Computed values

a-InGaZnO4 (cooling rate 3 K/ps), Zn atom (bonded to 4 O; 2.63 Å from the defect) at interstitial H (charge -1; as H on metal; nearest metals Ga at 1.6 Å, In at 2.1 Å, Zn at 2.6 Å, Zn at 3.2 Å and Zn at 3.3 Å) by LAK on r²SCAN geometries (remark: such values missed their lab check; a learned potential made the glass; usually not the lowest form at this charge; includes a lasting rearrangement of the glass) => ⁶⁷Zn NQCC (C_Q) -22.9 MHz
gaseous InMe(dmae), name: (2-dimethylaminoethoxo)(methyl)indium by ωB97X-D3(BJ) => ZPE 4.916 eV